Simulation summary

ordered Al$_{0.625}$In$_{0.125}$Ga$_{0.25}$P$_{0.25}$As$_{0.75}$ (space group Cm); HSE06 (remark: doubtful: it includes the strain energy of another functional's geometry); ΔE$_{mix}$ vs. P3m1 In$_{3}$GaPAs$_{3}$ and P3m1 Al$_{3}$GaPAs$_{3}$: 1.272 meV/atom